Calculated properties

At the HSE06 level, CaGe2PtZn (#119) shows a density of states within about 0.2 eV of the Fermi level of 0.271 states/eV per atom. According to PBEsol, a (010)-oriented C2Hf4N3Nb surface (#8) (film 6.8 angstroms in thickness) has a surface energy of 1.73 J/m2. According to HSE06, Al substituting for Ti in BaSrTiSe4 (P21/m) (1 in 4) (remark: doubtful) has a substitution energy of 2.04 eV. According to PET-OMat-S (machine-learned potential), a (110)-oriented Cr2RuV3 surface (#123) (film 4.1 angstroms in thickness) has a surface energy of 2.85 J/m2. According to SevenNet-l3i5 (machine-learned potential), LaO4Sr (#12) has a formation energy of -2.36 eV/atom. At the PBEsol level, a (100)-oriented Ca2Cu2Ga surface (#15) (film 13.7 angstroms in thickness) shows a surface energy of 0.80 J/m2. According to HSE06, Ga3In2Sb5 (#119) has a theoretical band gap of 0.42 eV. Experimentally, Ga0.6In0.4Sb (alloy, F-43m) has a band gap of 0.4 eV (polycrystal, 300 K, electrical and optical). At the BEEF-vdW level, the neutral Cr vacancy (VCr) in CrNi7 (#225) (supercell of 32 atoms) shows a density of states within about 0.4 eV of the Fermi level of 1.459 states/eV per atom, a spin polarisation near the Fermi level of -23.69 %, a net spin moment of the cell of 19.28 μB and a largest spin moment on one atom of 1.938 μB. According to optB88-vdW, KLi4Rb3Te4 (#107) has a theoretical band gap of 2.10 eV. At the HSE06 level, a (11-20)-oriented BaO3Pd surface (#186) (film 11.3 angstroms in thickness) shows an electron affinity of 2.95 eV. At the PBEsol+DMFT level, a (110)-oriented Hf2MnRh surface (#225) (film 6.7 angstroms in thickness) shows a largest lasting moment of a d shell in the paramagnet of 2.344 μB and a largest instantaneous moment of a d shell of 2.833 μB. According to HSE06, a slab model of the (010) surface of AgFO (thickness: approx. 10 Å, indexing: ordered cell) (remark: doubtful: this k-mesh is coarse for a metal) has an ionization potential of 6.35 eV.